Computed values

cubic CaGa2O4 (space group Fd-3m), neutral H_i center, 28-atom supercell, referenced to the pure elements
functional: LDA
remark: doubtful: it includes the strain energy of another functional's geometry
E_f: 1.52 eV

beta-ZnMoO4, (1 1 0) surface plane, 3.6 Å slab
functional: PBEsol
ionization energy: 7.63 eV

alpha-Gd2S3, As_S center (site 3 of 3), 1 in every 24 substituted
functional: PBEsol
lattice parameter a: 7.244 Å
unit cell dimension b: 3.910 Å
c-axis lattice parameter: 15.09 Å
mean dopant-site bond length (CN = 6): 2.911 Å
atomic volume change ΔΩ/Ω0: 0.550 %

orthorhombic PdAg2 (space group Pnma), (0 0 1) surface plane, 13.6 Å slab
functional: HSE06
remark: doubtful: it includes the strain energy of another functional's geometry
surface formation energy: 0.96 J/m^2